CsAuTeSe2 (C2/c) | DFT (PBEsol) | S-wave velocity of the polycrystalline material 1.113 km s⁻¹ | Debye temperature derived from elastic moduli 116.7 K
CaFeIrGe2 (C2) | PET-OMat-S (machine-learned potential) | S-wave velocity of the polycrystalline material 2.574 km s⁻¹ | Debye temperature derived from elastic moduli 328.2 K
Ag3AuSb4Te4 (P-1), P-1 order with 50% unlike pairs | PET-OMat-S (machine-learned potential) | S-wave velocity of the polycrystalline material 1.358 km s⁻¹ | Debye temperature derived from elastic moduli 146.4 K
orthorhombic SrCo2GeP (#42), ordered Fmm2 structure | MACE-MPA-0 (machine-learned potential) | S-wave velocity of the polycrystalline material 2.419 km s⁻¹ | Debye temperature derived from elastic moduli 309.7 K